Calculations on an ordered monolayer of the phosphonic acid C10H6F17O3P (R-PO(OH)2 → RPO3H* + ½ H2, R = 1H,1H,2H,2H-perfluorodecyl) on clean Ni(111) (molecular coverage 3.21 nm⁻², 1 per periodic cell) with optB88-vdW on rev-vdW-DF2 geometries (remark: not checked against measurements; uncertain by about 0.2 μB) yield a ΔM_spin of the FM slab upon adsorption of 0.1 μB per molecule.